First-principles data

At the r²SCAN+rVV10 level, the removal of one surface atom as SiF4(g) on α-cristobalite SiO2(101) with 4.9 single silanols per nm², after replacing 4.9 OH per nm² by F (1.63 nm² cell) (remark: not checked against measurements; an upper bound) shows a ΔE_removal at the most favorable site found, with any ligands drawn from the surface of 11.68 eV.

According to HSE06//r²SCAN+rVV10, the removal of one surface atom as TiBr4(g) on surface formed by adsorbing HBr on bare rutile TiO2(110) at an areal density of 5.2 nm⁻² (simulation cell with a 1.15 nm² cross-section parallel to the surface) (remark: not checked against measurements; an upper bound; its electronic state is in doubt; sensitive to the slab's thickness) has a ΔE_removal at the most favorable site found, with any ligands drawn from the surface of -0.08 eV.

At the RPBE//r²SCAN+rVV10 level, the removal of one surface atom as Ru(g) on initially bare RuAl(110), after adsorbing 4.0 Cl per nm² (1.00 nm² cell) (remark: not checked against measurements; an upper bound; r2SCAN+rVV10's magnetism here may be an artefact) shows a ΔE_removal at the most favorable site found, with any ligands drawn from the surface of 6.28 eV.

At the r²SCAN+rVV10 level, the removal of one surface atom as SiH(g) on Si0.5Ge0.5(100)-(2×1) with one H per dimer atom (simulation cell with a 1.23 nm² cross-section parallel to the surface) (remark: not checked against measurements; an upper bound; one random arrangement of the alloy) shows a ΔE_removal at the most favorable site found, with any ligands drawn from the surface of 6.34 eV.

According to rev-vdW-DF2//r²SCAN+rVV10, the removal of one surface atom as Ir(g) on Ir(111) slab, initially bare, with S surface coverage of 11.8 atoms per square nanometre (simulation cell with a 0.76 nm² cross-section parallel to the surface) (remark: not checked against measurements; a rebuilt layer, which a real surface needn't reach; an upper bound) has a ΔE_removal at the most favorable site found, with any ligands drawn from the surface of 8.38 eV.

According to RPBE//r²SCAN+rVV10, the removal of one surface atom as GaF3(g) on OH/H2O-terminated GaN(0001) (3:1, one ligand on every top Ga) after HF adsorption at 7.6 nm⁻² (simulation cell with a 1.05 nm² cross-section parallel to the surface) (remark: not checked against measurements; a rebuilt layer, which a real surface needn't reach; an upper bound; the polar slab has an unscreened field; the starting surface has a lower form) has a ΔE_removal at the most favorable site found, with any ligands drawn from the surface of 1.93 eV.

At the HSE06//r²SCAN+rVV10 level, the removal of one surface atom as SiF2(g) on (2×1) Si(100) with H on every dimer atom, one each, plus 5.1 adsorbed HF per nm² (simulation cell with a 1.18 nm² cross-section parallel to the surface) (remark: not checked against measurements; a rebuilt layer, which a real surface needn't reach; an upper bound) shows a ΔE_removal at the most favorable site found, with any ligands drawn from the surface of 1.94 eV.

At the rev-vdW-DF2//r²SCAN+rVV10 level, the removal of one surface atom as W(g) on W(110) slab, initially bare, with F surface coverage of 14.2 atoms per square nanometre (simulation cell with a 0.85 nm² cross-section parallel to the surface) (remark: not checked against measurements; an upper bound) shows a ΔE_removal at the most favorable site found, with any ligands drawn from the surface of 8.51 eV.

At the RPBE//r²SCAN+rVV10 level, the removal of one surface atom as H2O(g) on fluorinated (0001)-oriented α-phase Al2O3 with 15.3 bridging F nm⁻², loaded with 2.9 HF nm⁻² (simulation cell with a 1.37 nm² cross-section parallel to the surface) (remark: not checked against measurements; a rebuilt layer, which a real surface needn't reach; an upper bound) shows a ΔE_removal at the most favorable site found, with any ligands drawn from the surface of 0.92 eV.

According to RPBE//r²SCAN+rVV10, the removal of one surface atom as ZrF4(g) on rearranged fluorinated m-ZrO2(-111) with surface F, after HF adsorption to a coverage of 4.5 nm⁻² (simulation cell with a 1.33 nm² cross-section parallel to the surface) (remark: not checked against measurements; a rebuilt layer, which a real surface needn't reach; an upper bound) has a ΔE_removal at the most favorable site found, with any ligands drawn from the surface of 0.40 eV.

According to HSE06//r²SCAN+rVV10, the removal of one surface atom as H2O(g) on rearranged form of amorphous Ta2O5 with OH, after adsorbing 0.8 HF per nm² (1.27 nm² cell) (remark: not checked against measurements; an upper bound; one patch of a glass that a learned potential made) has a ΔE_removal at the most favorable site found, with any ligands drawn from the surface of 0.91 eV.

According to RPBE//r²SCAN+rVV10, the removal of one surface atom as AlCl(g) on Al(111) slab, initially bare, with Cl surface coverage of 4.8 atoms per square nanometre (simulation cell with a 0.83 nm² cross-section parallel to the surface) (remark: not checked against measurements; a rebuilt layer, which a real surface needn't reach; an upper bound) has a ΔE_removal at the most favorable site found, with any ligands drawn from the surface of 1.99 eV.

According to r²SCAN+rVV10, the removal of one surface atom as Ni(g) on initially bare Ni(110), after adsorbing 17.7 H per nm² (0.68 nm² cell) (remark: not checked against measurements; an upper bound; its electronic state is in doubt) has a ΔE_removal at the most favorable site found, with any ligands drawn from the surface of 5.12 eV.

At the RPBE//r²SCAN+rVV10 level, the removal of one surface atom as RuO4(g) on Ru(10-10) slab, initially bare, with O surface coverage of 6.5 atoms per square nanometre (simulation cell with a 0.92 nm² cross-section parallel to the surface) (remark: not checked against measurements; an upper bound; r2SCAN+rVV10's magnetism here may be an artefact) shows a ΔE_removal at the most favorable site found, with any ligands drawn from the surface of 6.46 eV.

According to RPBE//r²SCAN+rVV10, the removal of one surface atom as H2O(g) on initially bare wurtzite ZnO(10-10), after adsorbing 6.0 H per nm² (1.34 nm² cell) (remark: not checked against measurements; an upper bound) has a ΔE_removal at the most favorable site found, with any ligands drawn from the surface of 0.61 eV.

According to RPBE//r²SCAN+rVV10, the removal of one surface atom as GeCl2(g) on initially clean Ge(100)-p(2×2) with buckled dimers after adsorption of 12.5 Cl atoms per nm² (simulation cell with a 1.28 nm² cross-section parallel to the surface) (remark: not checked against measurements; a rebuilt layer, which a real surface needn't reach; an upper bound) has a ΔE_removal at the most favorable site found, with any ligands drawn from the surface of 0.54 eV.

According to r²SCAN+rVV10, the removal of one surface atom as CF4(g) on 4H-SiC(0001), with one H on each top Si atom, after adsorbing 4.1 HF per nm² (simulation cell with a 0.98 nm² cross-section parallel to the surface) (remark: not checked against measurements; a rebuilt layer, which a real surface needn't reach; an upper bound; on the hexagonally stacked one of this polytype's two terraces) has a ΔE_removal at the most favorable site found, with any ligands drawn from the surface of 10.97 eV.

According to r²SCAN+rVV10, the removal of one surface atom as Rh(g) on Rh(100) slab, initially bare, with O surface coverage of 13.9 atoms per square nanometre (simulation cell with a 1.15 nm² cross-section parallel to the surface) (remark: not checked against measurements; a rebuilt layer, which a real surface needn't reach; an upper bound; its electronic state is in doubt; r2SCAN+rVV10's magnetism here may be an artefact) has a ΔE_removal at the most favorable site found, with any ligands drawn from the surface of 8.04 eV.

According to r²SCAN+rVV10, the removal of one surface atom as Cu(g) on Cu(110) slab, initially bare, with I surface coverage of 5.6 atoms per square nanometre (simulation cell with a 0.72 nm² cross-section parallel to the surface) (remark: not checked against measurements; an upper bound) has a ΔE_removal at the most favorable site found, with any ligands drawn from the surface of 4.28 eV.

At the r²SCAN+rVV10 level, the removal of one surface atom as AlF3(g) on NH2/NH3-terminated AlN(0001) (3:1, one ligand on every top Al) after HF adsorption at 4.0 nm⁻² (simulation cell with a 1.00 nm² cross-section parallel to the surface) (remark: not checked against measurements; an upper bound; the polar slab has an unscreened field) shows a ΔE_removal at the most favorable site found, with any ligands drawn from the surface of 8.63 eV.

At the RPBE//r²SCAN+rVV10 level, the removal of one surface atom as TaCl5(g) on Cl adsorbed on clean cubic TaN(100), coverage 10.4 nm⁻² (simulation cell with a 0.77 nm² cross-section parallel to the surface) (remark: not checked against measurements; a rebuilt layer, which a real surface needn't reach; an upper bound; r2SCAN+rVV10's magnetism here may be an artefact; the slab may be too thin; the starting surface has a lower form) shows a ΔE_removal at the most favorable site found, with any ligands drawn from the surface of 0.29 eV.

According to RPBE//r²SCAN+rVV10, the removal of one surface atom as MoCl5(g) on initially bare Mo(100), after adsorbing 20.2 Cl per nm² (0.79 nm² cell) (remark: not checked against measurements; a rebuilt layer, which a real surface needn't reach; an upper bound; its electronic state is in doubt; r2SCAN+rVV10's magnetism here may be an artefact) has a ΔE_removal at the most favorable site found, with any ligands drawn from the surface of 0.91 eV.

At the RPBE//r²SCAN+rVV10 level, the removal of one surface atom as InCl3(g) on hydroxyl-terminated bixbyite In2O3(111) (3.4 bridging OH nm⁻²) with an additional 2.3 HCl nm⁻² adsorbed (simulation cell with a 1.78 nm² cross-section parallel to the surface) (remark: not checked against measurements; a rebuilt layer, which a real surface needn't reach; an upper bound) shows a ΔE_removal at the most favorable site found, with any ligands drawn from the surface of 3.22 eV.

At the rev-vdW-DF2//r²SCAN+rVV10 level, the removal of one surface atom as NH3(g) on rearranged NH2/NH-terminated amorphous Si3N4 after adsorption of 6.9 HF/nm² (simulation cell with a 1.16 nm² cross-section parallel to the surface) (remark: not checked against measurements; a rebuilt layer, which a real surface needn't reach; an upper bound; one patch of a glass that a learned potential made) shows a ΔE_removal at the most favorable site found, with any ligands drawn from the surface of 0.49 eV.